DFT results

| formula | symmetry | case | theory | result |
|---|---|---|---|---|
| Ta₃SnS₆ | P6₃/mcm, no. 193 | mobile holes (h⁺) | HSE06+SOC | Seebeck coefficient (1e+18 cm⁻³ doping, 600 K) 19 uV/K; Seebeck coefficient (1e+19 cm⁻³ doping, 600 K) 19 uV/K; Seebeck coefficient (1e+20 cm⁻³ doping, 600 K) 19 uV/K; Seebeck coefficient (1e+21 cm⁻³ doping, 600 K) 15 uV/K |
| PrYbSe3 | Cmcm | at 300 K | r²SCAN+rVV10 | median group velocity of heat-carrying phonons along the direction of lowest thermal conductivity 1.2 km/s; median lifetime of heat-carrying phonons along the direction of lowest thermal conductivity 12 ps |
| SrIr2P2 | P3221 | - | r²SCAN | maximum polar LO phonon wavenumber 492 1/cm |
| Y₃SbO₇ | P-1, no. 2 | at 600 K | r²SCAN | frequency at 50% cumulative lattice thermal conductivity 57 1/cm; frequency at 90% cumulative lattice thermal conductivity 269 1/cm |